{"formula": "reaction [Au(NH3)(H2O)3]³⁺ ⇌ [Au(NH3)(OH)(H2O)2]²⁺ + H⁺ in aqueous solution", "xc": "ωB97M-V/SMD//B3LYP-D4 with no outer waters and a literature proton hydration energy", "remark": "this method missed its lab check; the method's mean absolute error on like measurements is 4.1 log units", "ionisation constant pKa at 25 °C": -17.0, "standard Gibbs energy of reaction (Δ_rG°) at 25 °C [kJ mol⁻¹]": -96.8}
{"formula": "IrF5 adsorbed on Ir(211)", "xc": "optB88-vdW//rev-vdW-DF2", "remark": "the same calculation in rev-vdW-DF2 missed its lab check on binding energies", "harmonic ΔG_ads at 200 °C, 10 Pa [eV]": -3.03, "harmonic ΔG_ads at 300 °C, 10 Pa [eV]": -2.73, "harmonic ΔG_ads at 400 °C, 10 Pa [eV]": -2.43}
{"formula": "amorphous indium gallium zinc oxide with an atomic ratio of In:Ga:Zn = 1:1:2", "case": "Ga atom (bonded to 4 O; 3.74 Å from the defect) at an O vacancy (charge 0; the missing O was bonded to 2 In and 2 Zn; nearest metals Zn at 1.7 Å, In at 2.2 Å, In at 2.6 Å, Zn at 3.0 Å and Ga at 3.1 Å)", "xc": "r2SCAN", "remark": "such values missed their lab check; a learned potential made the glass", "⁷¹Ga C_Q [MHz]": 21.6, "quadrupolar asymmetry": 0.69}
{"formula": "*SiH2I2 → *SiHI2 + *H over Mo(321)", "xc": "RPBE//rev-vdW-DF2", "remark": "it probably has a faster way to split; only an estimate, as no saddle converged; a reactant or product has no intact minimum", "energy of the activated complex relative to the reactant in the gas phase [eV]": -0.34}
{"formula": "bilayer of H-MoSTe (S-Mo-Te from the bottom) on MoSe2 in AbA AcA stacking", "case": "sites labeled bottom to top, uppercase for anions and lowercase for cations, strained to the same lattice parameter", "xc": "optB86b-vdW", "remark": "not checked against measurements", "Δφ (electrostatic potential in vacuum, above minus below) [mV]": 1391.3}
{"formula": "amorphous indium gallium zinc oxide with an atomic ratio of In:Ga:Zn = 5:1:6", "case": "mean spectrum of 8 random O atoms, quenched structure 3, no defects, broadening of 1 eV, energy axis shifted so the ZnO peak matches experiment", "xc": "LAK with a full core hole on r²SCAN geometries", "remark": "not checked against measurements; a learned potential made the glass", "σ_abs at the only O K-edge peak [Mb]": 0.90}
{"formula": "clean rutile TiO2(110) surface", "case": "ligand transfer O* + SOCl2 → O-SOCl* + Cl*, which hands Cl to a top Ti atom (originally bonded to 5 O), surface unit cell of 1.15 nm²", "xc": "RPBE//r²SCAN+rVV10", "remark": "not checked against measurements; sensitive to the slab's thickness", "ΔE_ads before reaction (negative if bound) [eV]": 0.29, "E(product) − E(separated reactants) [eV]": -0.41}
{"formula": "antiperovskite Sc3SnC", "case": "crystal structure from r2SCAN", "xc": "LAK + Boltzmann transport with a constant mean free path", "remark": "the same calculation in r2SCAN missed its lab check", "295 K Hall concentration (unsigned, from the mean Hall coefficient) [×10²² cm⁻³]": 1.64, "Hall mobility per nanometre of carrier mean free path (T = 295 K) [cm² V⁻¹ s⁻¹]": 1.90}
{"formula": "amorphous Ga-Zn mixed oxide with a molar Ga-to-Zn ratio of 5:1", "case": "Ga atom (neighbours O at 1.86, 1.91 and 1.91 Å; H at 1.95 Å; nearest metal Ga at 2.96 Å; 1.69 Å from the defect) with the most spin in its sphere at an O vacancy holding one H (charge 0; as H on metal; the missing O was bonded to 3 Ga; nearest metals Ga at 1.7 Å, Ga at 2.2 Å, Ga at 2.3 Å, Zn at 3.2 Å and Ga at 3.5 Å)", "xc": "r2SCAN", "remark": "a learned potential made the glass; this form is never the stable one in HSE06", "l = 0 component of the spin population in the atom's PAW augmentation sphere [electrons]": 0.137, "l = 1 projected spin population in the atom's PAW augmentation sphere [electrons]": 0.095, "d spin density integrated over the atom's PAW sphere [electrons]": 0.004}
{"formula": "NbN", "sg": "Fm-3m, #225", "case": "(110)[1-10] shear loading, all other σ_ij = 0", "xc": "PBEsol", "remark": "not checked against measurements; in r2SCAN the structure is unstable, or nearly so, even before it's strained; earlier instabilities weren't tested", "engineering shear strain γ at the ideal shear strength [%]": 17.5}
{"formula": "amorphous indium gallium zinc oxide with an atomic ratio of In:Ga:Zn = 1:4:1", "case": "O atom (bonded to 3 Ga at 1.84 to 2.04 Å), sample 1, generated by quenching, no defect introduced", "xc": "HSE06 on r²SCAN geometries", "remark": "such values missed their lab check; a learned potential made the glass", "¹⁷O quadrupole coupling C_Q (eQV_zz/h) [MHz]": 6.58}
{"formula": "TiN", "sg": "Fm-3m", "case": "in compression along [110], other stresses relaxed", "xc": "PBEsol", "remark": "not checked against measurements; in r2SCAN an instability sets in before the peak", "ideal compressive strength σ_c (first local maximum in true stress) [GPa]": 134.3, "compressive strain (L_0 − L)/L_0 at the stress peak [%]": 25}